Formula  Case  Method  Remark  Result
F_O in a-InGaZnO4 (cooling rate 3 K/ps)  Fermi level at the conduction band edge, reference states ½F2 and ½O2, oxygen site with original nearest neighbors Ga (1.84 Å) and In (2.06, 2.12 Å)  DFT (r2SCAN)  a learned potential made the glass; not checked against measurements; one site in one model; in a larger cell the conduction band may take its electrons  formation energy in charge state -1 1.21 eV
TiN(100) slab, N/Ti-terminated, with adsorbed atomic C  -  rev-vdW-DF2  this method missed its lab check  formation energy ΔEf with respect to gaseous CH4 and H2 3.19 eV
CH2CH adsorbed on CH-precovered Rh(111) with 4.0 CH per nm²  periodic surface cell of 1.01 square nanometres  optB88-vdW//rev-vdW-DF2  the same calculation in rev-vdW-DF2 missed its lab check on clean surfaces  formation energy ΔEf with respect to gaseous CH4 and H2 1.70 eV; E_ads − E_ads(clean surface), positive if weaker 0.07 eV
Co(CO)2(NO)* on Si-terminated CoSi2(111) precovered with 16.1 Si*/nm²  periodic surface cell of 1.12 square nanometres  rev-vdW-DF2  this method missed its lab check on clean surfaces  E_f [Co(s)/CH4(g)/H2O(g)/NH3(g)/H2(g) references] 5.90 eV